revTPSS predicts that cubic Li2AuSn (space group F-43m, No. 216) has a DOS near E_F (about ±0.2 eV) of 0.250 states/eV per atom and a mean carrier speed at the Fermi energy of 10.69 10⁵ m/s. GGA-PBEsol gives tetragonal Sr2ZrRuO6 (space group I4/m, No. 87) a DOS near E_F (about ±0.2 eV) of 0.272 states/eV per atom, a spin polarization around the Fermi energy of -95.74 % and a largest local magnetic moment (spin contribution) of 1.402 Bohr magnetons. GGA-PBE gives cubic PbCaZrNbO6 (space group F-43m, No. 216) a DOS near E_F (about ±0.2 eV) of 0.336 states/eV per atom. PBE+D3(BJ) gives hexagonal Cs6PAs (space group P-6m2, No. 187) (remark: doubtful) a DOS near E_F (about ±0.2 eV) of 0.114 states/eV per atom.